Simulation summary

* Ca2CuO3 (Immm, No. 71), H dopant on an O site (HO) (next to 1 Cu), dopant: H, 16.7%: hybrid DFT (HSE06) (remark: doubtful: the average over energy may be far from the value at the Fermi level itself, and can even change the other way) density of states within about 0.4 eV of the Fermi level 0.218 states/eV per atom
* W2VSnS8 (Imm2, No. 44): rVV10 density of states within about 0.4 eV of the Fermi level 0.269 states/eV per atom, spin polarisation near the Fermi level 25.14 %, largest spin moment on one atom 1.030 μB
* TaMnNiRh5 (Pmmm): DFT (LDA) density of states within about 0.4 eV of the Fermi level 1.016 states/eV per atom, spin polarisation near the Fermi level 25.42 %, largest spin moment on one atom 3.085 μB
* Ge7Si6C3 (R3m, No. 160): BLYP density of states within about 0.4 eV of the Fermi level 0.131 states/eV per atom
* SrPd2GaSi (P4/nmm, No. 129): r2SCAN+SOC density of states within about 0.4 eV of the Fermi level 0.524 states/eV per atom
* ordered InP0.8As0.2 (C2/m, No. 12): hybrid DFT (HSE06) density of states within about 0.4 eV of the Fermi level 0.409 states/eV per atom
* VCr2AlB4 (Pmmm, No. 47), W dopant on a Cr site (W_{Cr}), site fraction 1/8: optB86b-vdW density of states within about 0.4 eV of the Fermi level 0.391 states/eV per atom
* Sn5SiGe6 (P1), neutral Ge-on-Sn antisite (next to 1 Ge, 2 Si and 1 Sn), 24-atom cell: DFT (r2SCAN) density of states within about 0.4 eV of the Fermi level 0.082 states/eV per atom
* LaCu4In (Cmmm, No. 65): WC density of states within about 0.4 eV of the Fermi level 0.538 states/eV per atom
* PtNi3Al4 (I4/mmm), Cd substituting for Al, 1 in 16: DFT (r2SCAN) density of states within about 0.4 eV of the Fermi level 0.437 states/eV per atom
* Ni5PdFe2 (I4/mmm): DFT (r2SCAN) density of states within about 0.4 eV of the Fermi level 0.638 states/eV per atom, spin polarisation near the Fermi level -59.48 %, largest spin moment on one atom 3.216 μB
* BeCuS2 (P-4m2, No. 115): DFT (PBEsol) density of states within about 0.4 eV of the Fermi level 0.469 states/eV per atom
* Fe3Co3Pt2Ni2 (Pm, No. 6), Cu dopant on a Pt site (CuPt) (14-fold site), site fraction 1/6: DFT (PBEsol) density of states within about 0.4 eV of the Fermi level 0.953 states/eV per atom, spin polarisation near the Fermi level -47.74 %, net spin moment of the cell 45.28 μB, largest spin moment on one atom 2.800 μB
* Ge3Si6C (Imm2, No. 44): DFT (LDA) (remark: doubtful: the average over energy may be far from the value at the Fermi level itself, and can even change the other way) density of states within about 0.4 eV of the Fermi level 0.078 states/eV per atom
* GeSi3C (Cm, No. 8), neutral C vacancy (VC) (next to 1 Ge and 3 Si), supercell of 40 atoms: hybrid DFT (HSE06) density of states within about 0.4 eV of the Fermi level 0.107 states/eV per atom
* Ta2PdSe6 (C2/m, No. 12), neutral antisite Pd on the Se sublattice (PdSe) (site 3 of 3), supercell of 27 atoms: DFT (LDA) density of states within about 0.4 eV of the Fermi level 0.235 states/eV per atom
* NbMnRu2 (P4/mmm, No. 123): DFT (PBEsol) density of states within about 0.4 eV of the Fermi level 0.658 states/eV per atom, spin polarisation near the Fermi level 25.17 %, largest spin moment on one atom 3.294 μB
* Hf4Co7Si6 (Im-3m, No. 229): v2-sregTM density of states within about 0.4 eV of the Fermi level 0.509 states/eV per atom
* Rh5PdSe8 (F222), Te substituting for Se (next to 1 Pd and 3 Rh), 1 in 16: DFT (PBEsol) density of states within about 0.4 eV of the Fermi level 0.524 states/eV per atom
* Ti2Si2MoC5 (R3m, No. 160), Ga dopant on a Si site (GaSi) (site 2 of 2), site fraction 1/8: hybrid DFT (HSE06) density of states within about 0.4 eV of the Fermi level 0.220 states/eV per atom
* ordered Sn0.125Ge0.8125Si0.0625 (Cm, No. 8), neutral Sn self-interstitial (Sn_{i}), supercell of 32 atoms: DFT (r2SCAN) (remark: doubtful: a label or description may not fit the structure that was computed) density of states within about 0.4 eV of the Fermi level 0.099 states/eV per atom
* VCr3 (P4/mmm), neutral Cr vacancy (next to 8 Cr), 32-atom cell: HISS density of states within about 0.4 eV of the Fermi level 0.452 states/eV per atom
* purple plague (AuAl2) (Fm-3m), Nb substituting for Al, 1 in 16: hybrid DFT (HSE06) density of states within about 0.4 eV of the Fermi level 0.263 states/eV per atom
* IrCoPtAl (P4mm, No. 99), Ge dopant on an Al site (GeAl), dopant: Ge, 25%: r2SCAN+rVV10 density of states within about 0.4 eV of the Fermi level 0.460 states/eV per atom, spin polarisation near the Fermi level -41.04 %, net spin moment of the cell 10.25 μB, largest spin moment on one atom 2.218 μB
* La2Pd4NiSb3 (P-4m2, No. 115), neutral La vacancy (VLa), supercell of 30 atoms: HISS density of states within about 0.4 eV of the Fermi level 0.454 states/eV per atom
* PdAg3 (P63/mmc, No. 194), neutral antisite Ag on the Pd sublattice (AgPd), supercell of 24 atoms: DFT (PBEsol) density of states within about 0.4 eV of the Fermi level 0.263 states/eV per atom
* La2IrGe3 (P6/mmm, No. 191), K dopant on a La site (KLa) (next to 12 Ge), site fraction 1/8: MVS density of states within about 0.4 eV of the Fermi level 0.416 states/eV per atom
* Co3GaAl2 (P4/mmm, No. 123), Hg dopant on a Ga site (HgGa), site fraction 1/4: DFT (r2SCAN) density of states within about 0.4 eV of the Fermi level 0.459 states/eV per atom
* Mg8LaAg4 (I4/mmm, No. 139), Pb dopant on an Ag site (PbAg), dopant: Pb, 25%: PBEsol+D3(BJ) density of states within about 0.4 eV of the Fermi level 0.432 states/eV per atom
* CaMg8 (I4/mmm, No. 139), Cd dopant on a Mg site (CdMg) (next to 1 Ca and 11 Mg), site fraction 1/24: DFT (r2SCAN) density of states within about 0.4 eV of the Fermi level 0.447 states/eV per atom
* Zr2Ni2Sn (P42/mnm, No. 136): DFT (PBEsol) density of states within about 0.4 eV of the Fermi level 0.569 states/eV per atom
* MgLaCuGa (F-43m), In substituting for Mg, 1 in 8: DFT (PBEsol) density of states within about 0.4 eV of the Fermi level 0.440 states/eV per atom